Task: estimate the r²SCAN on HSE06 geometries result for the Ca_Zr–V_O complex in monoclinic ZrO2 (charge -1, spin 1/2, on the O site with 3 Zr at a mean 2.09 Å, about C1 symmetry, nucleus: Zr with 6 O at 2.04 to 2.26 Å, with the most spin) (remark: hardly checked against measurements for such a metal; much of the isotropic part may be the PAW potential's error; the isotropic part is numerically unsure by about 3 MHz; the orbital term is left out, and may be large; the isotropic part lacks core polarization; in a test radical the isotropic part was over 25% off the all-electron value).
Answer: ⁹¹Zr Fermi contact term A_iso -94.1 MHz

Q: What does r²SCAN on HSE06 geometries give for La on Hf's site next to Ta on Hf's site in HfZrO4 [Pc] (polar orthorhombic phase, Hf and Zr in alternate (001) planes, charge -1, spin 1/2, about C1 symmetry, nucleus: Zr with 7 O at 2.04 to 2.26 Å, 3.45 Å from the atom with the most spin) (remark: hardly checked against measurements for such a metal; the isotropic part is numerically unsure by about 3 MHz; the isotropic part lacks core polarization; in a test radical the isotropic part was over 25% off the all-electron value)?
A: The ⁹¹Zr Fermi contact term A_iso is -6.41 MHz.